Computed values

Q: What does HSE06 on r2SCAN+rVV10 geometries give for polar orthorhombic (Pca21) ZrO2 with Sc on 3.12% of the cation sites and V on 3.12% of the cation sites (stress-free, one quasi-random Zr30ScVO64 cell, lowest unconstrained path found for polarization reversal in 32 formula units) (remark: not checked against measurements; its saddle is one of uniform reversal)?
A: The transition-state energy for polarization switching, relative to the initial polar state is 20.5 meV per formula unit.

Task: estimate the DFT-HSE06 result for Re at the Al position in alpha-AlF3 in R-3c, No. 167 (remark: this charge state isn't settled).
Answer: distance between Re and its nearest neighbor F in the 0 charge state 1.99 Å, rhenium displacement from the lattice site in the 0 charge state 0.00 Å, distance between Re and its nearest neighbor F in the -1 charge state 2.08 Å, rhenium displacement from the lattice site in the -1 charge state 0.00 Å, distance between Re and its nearest neighbor F in the -2 charge state 1.92 Å and rhenium displacement from the lattice site in the -2 charge state 1.05 Å

Q: What does DFT-r2SCAN give for Ru segregant at the N-terminated Rh(111)/TiN(111) coincidence interface (solute coverage 1 atom per 1.00 nm², 16:13 coincidence cell, 13.9° rotation, TiN strained -0.4% and -0.4%) (remark: not checked against measurements; an idealized interface, with no sites tried inside the TiN)?
A: The E_seg,min (from a bulk Rh substitutional site, negative if bound) is -0.12 eV.

Q: What does DD-RSH-CAM give for Re at the Mg position in MgZn3Se4 in P-43m, No. 215 (ordered alloy) (remark: spin-orbit coupling matters here, and is left out; less sure for a partly filled d or f shell)?
A: The (+3/+2) triple donor level above the valence band is 0.38 eV, the (+3/+2) triple donor level below the conduction band is 2.99 eV, the (+2/+1) double donor level above the valence band is 0.94 eV, the (+2/+1) double donor level below the conduction band is 2.43 eV, the (+1/0) donor level above the valence band is 1.61 eV and the (+1/0) donor level below the conduction band is 1.76 eV.

Q: What does DD-PBE0 on HSE06 geometries give for Mo at the In position in c-In2O3 (charge +2, spin 1/2, on the In site with 6 O at a mean 2.19 Å, about C2 symmetry, nucleus: In with 6 O at 2.10 to 2.44 Å, 3.44 Å from the atom with the most spin, mean of 2 alike)?
A: The NQCC of ¹¹⁵In is -91.6 MHz and the N↑ − N↓ in the atom's Voronoi cell is 0.001 electrons.

Q: What does PBEsol (partly with r2SCAN force constants) + T-matrix and Boltzmann transport give for C at the Al position in cubic AlSb (q = -1, n_def = 1 × 10²⁰ cm⁻³, no scattering by free carriers) (remark: the same calculation in r2SCAN missed its lab check on dopants that give free carriers; the defect's scattering is probably a little low; from a small supercell, whose images affect the defect strongly)?
A: The relative lowering of the 300 K lattice thermal conductivity is 37 % and the thermal resistivity increment ΔW (300 K) is 14 m K/kW.

Q: What does r2SCAN+rVV10 give for an isolated slab with 6 metal-atom layers built from bulk P21/c Hf0.5Zr0.5O2 in the (001) orientation (Hf and Zr in alternate planes, 2×1 cell, bare, doped with 1 N for O and 1 F for O per 53 Å² cell, dopants in the outermost cation layer at the face with the lower vacuum level before doping) (remark: this method missed its lab check)?
A: The segregation energy relative to dopants at the film center (negative when segregation is favored) is -0.866 eV per N.

Q: What does r2SCAN on HSE06 geometries give for a defect pair of C at the Al position and a vacancy on the Al sublattice in alpha-Al2O3 in R-3c, No. 167 (charge +2, spin 2, about C1 symmetry, nucleus: C with 3 O at 1.28 to 1.29 Å, part of the defect, 6.86 Å from the atom with the most spin) (remark: the ground state is unsure)?
A: The N↑ − N↓ in the atom's Voronoi cell is -0.001 electrons.

Task: estimate the transition-state theory on rev-vdW-DF2//r2SCAN+rVV10 result for the ligand transfer F* + SiI4 → I* + SiFI3, which hands I to a top Zn atom (originally bonded to 4 F and 1 O) on fluorinated w-ZnO(10-10) (11.9 F/nm²) (1.34 nm² surface cell) (remark: r2SCAN+rVV10 missed its lab check on barriers; the surface is metastable, as it has a lower form).
Answer: log10 of the gas-surface reaction rate per open site in s⁻¹ at 1 Torr and 150 °C, gas phase as the initial state 1.3, log10 of the gas-surface reaction rate per open site in s⁻¹ at 1 Torr and 250 °C, gas phase as the initial state 1.0, log10 of the gas-surface reaction rate per open site in s⁻¹ at 1 Torr and 350 °C, gas phase as the initial state 0.8, log10 k_ads→TS (s⁻¹) at 150 °C, adsorbed state as reactant 8.7, log10 k_ads→TS (s⁻¹) at 250 °C, adsorbed state as reactant 9.4 and log10 k_ads→TS (s⁻¹) at 350 °C, adsorbed state as reactant 9.9

Task: estimate the DFT-HSE06 result for a defect pair of Ba at the Hf position and N at the O position in m-HfO2 (charge +2, spin 1/2, on the O site with 3 Hf at a mean 2.08 Å, about C1 symmetry, nucleus: O with 1 N at 1.36 Å, 2 Hf at 2.15 to 2.27 Å and 1 Ba at 2.54 Å, 1.36 Å from the atom with the most spin).
Answer: PAW-sphere p spin population of the atom 0.102 electrons

Q: What does DFT-HSE06 give for Cu at the Hf position in hafnon (HfSiO4) (net magnetization 1 μB (q = -2), 0 μB (q = -3)) (remark: such values missed their lab check)?
A: The lattice relaxation energy in charge state -2, starting from the relaxed structure of charge state -3 is 1.02 eV, the electron–phonon coupling strength (Huang–Rhys factor) in charge state -2, from the geometry of charge state -3 is 23, the effective phonon frequency ħΩ for charge state -2 in the -2/-3 configuration coordinate diagram is 37 meV, the lattice relaxation energy in charge state -3, starting from the relaxed structure of charge state -2 is 0.99 eV, the electron–phonon coupling strength (Huang–Rhys factor) in charge state -3, from the geometry of charge state -2 is 23 and the effective phonon frequency ħΩ for charge state -3 in the -2/-3 configuration coordinate diagram is 35 meV.

Q: What does DFT-r2SCAN give for an In atom (bonded to 6 O; 2.71 Å from the defect) at interstitial H (charge +1; as a hydroxyl; nearest metals In at 2.6 Å, In at 2.7 Å, In at 2.7 Å, Ga at 2.8 Å and In at 3.0 Å) in a-InGaZnO (In:Ga:Zn = 3:2:1) (remark: such values missed their lab check, which had only other elements; a learned potential made the glass; the sign means little, as η is near 1)?
A: The ¹¹⁵In quadrupole coupling C_Q (eQV_zz/h) is -206 MHz and the η_Q is 0.99.

Q: What does r2SCAN on r2SCAN+rVV10 geometries give for a Cl atom (bonded to Al, and to Si of the surface) of intact adsorbed AlCl3 on bare Si0.5Ge0.5(100) slab with surface dimers buckled in a p(2 × 2) pattern (adsorption density 0.82 nm⁻²) (remark: one random arrangement of the alloy)?
A: The ground-state Bader charge of Cl is -0.79 e, the Bader charge of Cl with the core hole (hole charge included) is -0.09 e and the increase in the adsorbate's Bader electron population with the core hole (an overestimate of the charge transfer) is 0.27.

Task: estimate the binary-encounter-Bethe (BEB) theory on G0W0 levels//ωB97X-D3(BJ) result for gaseous CH3CF3 (name: 1,1,1-trifluoroethane) (remark: not checked against measurements).
Answer: Maxwellian electron-impact ionization rate coefficient at T_e = 2 eV 1.9e-17 m³/s, Maxwellian electron-impact ionization rate coefficient at T_e = 3 eV 3.4e-16 m³/s, Maxwellian electron-impact ionization rate coefficient at T_e = 5 eV 4e-15 m³/s and Maxwellian electron-impact ionization rate coefficient at T_e = 10 eV 3.2e-14 m³/s

Task: estimate the harmonic transition-state theory on optB88-vdW//rev-vdW-DF2 result for the reaction AlH(CH3)2Cl* → Al(CH3)2Cl* + H* on Al/Cu-terminated θ-CuAl2(101) (remark: the same calculation in rev-vdW-DF2 missed its lab check on barriers; a bond is so stretched that an adsorbate may be little more than its pieces; no saddle was found on the path).
Answer: log10 k_fwd (s⁻¹) at 200 °C 10.3, log10 k_fwd (s⁻¹) at 300 °C 10.9 and log10 k_fwd (s⁻¹) at 400 °C 11.3

Task: estimate the DD-PBE0 on HSE06 geometries result for Fe at the In position in zincblende InP in F-43m, No. 216 (charge -1, spin 2, about D2d symmetry, nucleus: P with 1 Fe at 2.43 Å and 3 In at 2.54 to 2.55 Å, 2.43 Å from the atom with the most spin, mean of 4 alike) (remark: the isotropic part lacks core polarization).
Answer: A_iso(³¹P) 28.1 MHz and ³¹P dipolar HFC A_dip (A∥ = A_iso + 2A_dip) 2.14 MHz

Task: estimate the r2SCAN molecular dynamics result for one impact of a neutral 35 eV Ar atom on Si3N4 (amorphous, with F and NH, rearranged) (θ = 0°, impact point 0.1 Å from the uppermost Si atom, impact parameter 0.69 Å to an F at +0.6 Å and 0.10 Å to an Si at −0.8 Å relative to the top, T_s = 0 K, depth positive below the highest host atom, negative above) (remark: one trajectory, not a mean; a learned potential made the glass).
Answer: nearest-neighbor distance of the projectile at t = 33.1 fs 1.98 Å, nearest-neighbor distance of the projectile at t = 48.8 fs 2.13 Å, nearest-neighbor distance of the projectile at t = 84.1 fs 2.56 Å, nearest-neighbor distance of the projectile at t = 99.6 fs 2.51 Å, nearest-neighbor distance of the projectile at t = 115.3 fs 2.75 Å and nearest-neighbor distance of the projectile at t = 145.9 fs 3.55 Å

Q: What does DFT-r2SCAN give for an O atom (bonded to 1 In, 1 Ga and 1 Zn; 3.92 Å from the defect) at an O vacancy holding two H (charge 0; as two H on metals; the missing O was bonded to 1 In, 1 Ga and 2 Zn; nearest metals Ga at 1.6 Å, Zn at 1.9 Å, In at 2.5 Å, Zn at 2.7 Å and Zn at 3.4 Å) in a-InGaZnO (In:Ga:Zn = 4:2:3) (remark: such values missed their lab check; a learned potential made the glass)?
A: The ¹⁷O quadrupole coupling C_Q (eQV_zz/h) is -4.59 MHz and the η_Q is 0.70.

Q: What does RPBE give for GaP in F-43m (in shear on (111) along [1-10], other stresses relaxed) (remark: the same calculation in r2SCAN missed its lab check)?
A: The theoretical strength in shear τ_th (first local maximum of the Cauchy stress) is 8.13 GPa.

Q: What does DFT-PBEsol give for the band of the bend of OH bonded to Hf and Si (mixed with the Si-O stretch of O bonded to Hf and Si; one mode per cell) at the reacting site after the step O-H* + O-Hf(OH)3* → (O)2Hf(OH)2* + H2O (earlier: HfCl4 binds at O-H and loses Cl as HCl, then H2O replaces the grafted group's Cl with OH, releasing HCl (three times)) on OH-terminated amorphous SiO2 (4.1 OH nm⁻²) (cell area 1.5 nm²) (remark: not checked against measurements; one small patch, and a learned potential made the glass; the product may have lower forms; rough, from few k-points)?
A: The IR intensity per cell summed over both in-plane directions is 430 km/mol.

Q: What does optB86b-vdW on r2SCAN geometries give for Sn diffusing interstitially in ZrB2 in P6/mmm, No. 191 (remark: not checked against measurements; may not be converged with the cell's size; a lower path may be missing)?
A: The formation energy of the highest transition state for Sn migration, referenced to bulk Sn is 15.44 eV.

Task: estimate the DFT-r2SCAN result for rs-GaN doped with 18.8 cat.% Mg and compensated by V_N on 6.25% of the N sites (no applied stress, one SQS realization with cell contents Ga39Mg9N45) (remark: the same calculation in r2SCAN+rVV10 missed its lab check).
Answer: energy above the wurtzite phase 488.6 meV per formula unit

Q: What does DFT-r2SCAN give for an O atom (bonded to 2 In and 2 Ga; 3.28 Å from the defect) at an O vacancy (charge 0; the missing O was bonded to 3 Ga; nearest metals Ga at 1.5 Å, Ga at 1.7 Å, Ga at 2.5 Å, Ga at 3.3 Å and Ga at 3.5 Å) in a-InGaZnO (In:Ga:Zn = 1:4:1) (remark: not checked against measurements; a learned potential made the glass; with the core hole its sign may differ)?
A: The initial-state O 1s binding energy relative to the average for oxygen in the defect-free film is 0.19 eV and the initial-state O 1s core-level binding energy shift relative to the same atom in the defect-free structure is -0.19 eV.

Q: What does r2SCAN+rVV10 give for the reaction O-Zr(NMe2)3* + O → O-Zr(NMe2)2(NMeCH2)* + OH (hydrogen abstraction by a radical; following O-H* + Zr(NMe2)4 → O-Zr(NMe2)3* + HNMe2; the grafted Zr is bonded to two O of the surface) on hydroxylated m-ZrO2(-111) (4.5 bridging OH nm⁻²) (1.33 nm² supercell)?
A: The ZPE(separated products) − ZPE(separated reactants) is -0.13 eV.